Calculations on MoReS4 in P-6m2 with PW91 (remark: doubtful: the average over energy may be far from the value at the Fermi level itself, and can even change the other way) yield a DOS within ~0.2 eV of E_F of 0.621 states/eV per atom.
Calculations on InCu2 in P-3m1, no. 164 with PBEsol yield a DOS within ~0.2 eV of E_F of 0.306 states/eV per atom.
Calculations on PdCoOSe in R3m with CHGNet 0.3.0 (machine-learned potential) yield a bulk modulus B of 62 GPa.
With PBEsol, we obtain for Cu2ZnSnS4 (copper zinc tin sulphide) in I-4, no. 82 (-2.25% uniaxial strain along [001], other dimensions held) an E_strain of 3.481 meV/atom and a σ (uniaxial, tension positive) of -2.419 GPa.